Computed values

Task: estimate the mBJ result for coesite (SiO2) [C2/c] (ε_biax = +2% in the (100) plane, all other strains zero).
Answer: electron effective mass 0.53 m₀
When SiO2 (amorphous) is measured, the electron mass is 0.5 m_e (film, tunnelling effective mass, thermally grown thin oxide, Fowler-Nordheim tunnelling).